Computed values

Pr-doped m-ZrO2 (P21/c), 18.8 cat% Pr, with 4.69% compensating O vacancies, fully relaxed, single Zr26Pr6O61 SQS by r2SCAN+rVV10 -> effective coordination number around Pr 6.6, average first-shell bond length of Pr 2.377 Å, effective coordination number around Zr 6.3, average first-shell bond length of Zr 2.134 Å, effective coordination number around O 3.2, average first-shell bond length of O 2.157 Å